Computed values

Calculations on rhombohedral Ti$_{3}$Ni$_{4}$ (No. 148) (applied [11-20]–[1-100] shear of +3.38%) with r²SCAN yield a density of states within about 0.4 eV of the Fermi level of 0.786 states/eV per atom, an energy relative to the unstrained cell of 1.975 meV/atom and a shear stress of 1.418 GPa.
Calculations on tetragonal NaGe$_{5}$ (No. 113) (+2% strain along the [110] axis, no transverse cell relaxation) with r²SCAN+rVV10 yield a density of states within about 0.4 eV of the Fermi level of 0.188 states/eV per atom.
With LDA, we obtain for monoclinic Hf$_{2}$TaC$_{3}$ (No. 12) a density of states within about 0.4 eV of the Fermi level of 0.235 states/eV per atom.
With PBE, we obtain for orthorhombic Ca$_{2}$V$_{2}$O$_{5}$ (No. 55) (+1.2% axial strain in the [100] direction) (remark: not the ground state) a density of states within about 0.4 eV of the Fermi level of 0.519 states/eV per atom, a spin polarisation near the Fermi level of 61.07 %, a largest spin moment on one atom of 1.564 μB, an energy relative to the unstrained cell of 0.562 meV/atom and a uniaxial stress, positive in tension of 1.311 GPa.